Computed values

formula, space group, functional, energy of mixing from MoSi2 and MoGe2 in the P6222 structure [meV/atom]
monoclinic Mo3SiGe5, "C2, No. 5", vdW-DF3-opt1, 13.38